sapphire (aluminum(III) oxide), defect pair of C incorporated on the Al sublattice and Zr incorporated on the Al sublattice, charge -1, spin 1/2, about C1 symmetry, nucleus: O with 1 C at 1.28 Å and 3 Al at 1.90 to 2.23 Å, 1.28 Å from the atom with the most spin / PBEsol on HSE06 geometries (remark: this charge is never the stable one; the sign means little, as η is near 1) / quadrupole coupling eQVzz/h of ¹⁷O: -3.77 MHz
ferroelectric orthorhombic hafnium(IV) oxide, W incorporated on the Hf sublattice, charge -3, spin 1/2, about C1 symmetry, nucleus: O with 1 W at 2.03 Å and 3 Hf at 2.04 to 2.86 Å, 2.03 Å from the atom with the most spin / HSE (remark: the electron may be partly the host's own; the sign means little, as η is near 1) / quadrupole coupling eQVzz/h of ¹⁷O: -2.78 MHz / field-gradient asymmetry η: 0.91
monoclinic ZrO2 (P21/c), vanadium (V, which isn't a vacancy) on Zr's site, charge -1, spin 1, about C1 symmetry, nucleus: O with 1 V at 2.13 Å and 3 Zr at 2.13 to 2.24 Å, 2.13 Å from the atom with the most spin / r2SCAN on HSE06 geometries / quadrupole coupling eQVzz/h of ¹⁷O: -1.16 MHz / net spin on the atom (in its Voronoi cell): 0.012 electrons